DFT results

compound, symmetry, case, functional, remark, calculated Eg [eV]
O (oxygen), P42/mnm, -, Hartree-Fock, -, 15.04
KCdFBrCl, Pm, "57% unlike-species pairs, Pm ordering", r2SCAN meta-GGA, -, 4.00
C4Br4S3, P-1, -1.5% equibiaxial strain in (010), DSH, -, 3.90
ZrVS3Se, Pm, uniaxial strain ∥ [010]: -0.75%, HSE06 hybrid DFT, doubtful, 0.29
Ag2ZnSi2, C2/m, -, HISS, -, 0.00
HfCl2 (hafnium(II) chloride), Fmm2, in the TiCl2 lattice, HSE06+D3, -, 1.21
Cr3W6Re2, C2/m, -, HISS, -, 0.00
Nb4InAlC2, P-6m2, -, SOGGA, -, 0.00
NaAgIn2Se4, C2, -, HSE06 hybrid DFT, -, 1.61
Ti2Nb2IrCu, P4/mmm, on the lattice of Zr2Ti2IrCu, r2SCAN+SOC, -, 0.00
CaAg4P2, Cmmm, -, HSE06 hybrid DFT, -, 0.00
HfNb2Si2C5, R3m, -, optPBE-vdW, -, 0.00
SO2, Aea2, at 1 GPa, evGW0@r2SCAN, -, 6.86
Pt10NiPd, C2/m, -, HSE06 hybrid DFT, -, 0.00
FeBiO4, I41md, -, HSE06 hybrid DFT, "doubtful: a missing or small moment may come from starting with too little spin, or none", 0.23
RbAg2PS4, I-42m, -, DFT (PBEsol), -, 1.15